Simulation summary

ZnInHfN3 (space group P3m1) by DFT (r2SCAN) → net magnetic moment μ 0.00 μB/atom
YMoSbO7 (space group P21/m) by r²SCAN+rVV10 → volume per atom 16.0 Å³ per atom
MnNbO3 (space group P-1) by r²SCAN+U → volume per atom 11.8 Å³ per atom
CaSn3Te4 (space group Pm-3m) by r²SCAN+rVV10 → net magnetic moment μ 0.00 μB/atom
BaFe2GeSe6 (space group P1) by DFT (r2SCAN) → volume per atom 26.5 Å³ per atom
Ta5SiC4 (space group P63/mmc) by DFT (PBEsol) → ΔHf -0.64 eV per atom
Cu4MoO5 (space group I-4) by DFT (r2SCAN) → crystallographic density Dx 5.25 g cm⁻³, energy above the lowest-energy combination of other phases 59 meV per atom, cohesive energy 4.63 eV per atom
W3CrFe6Ge2 (space group P3m1) by DFT (r2SCAN) → crystallographic density Dx 11.64 g cm⁻³, energy above the lowest-energy combination of other phases 97 meV per atom, cohesive energy 5.22 eV per atom, electronic DOS g(EF) 0.41 per eV per atom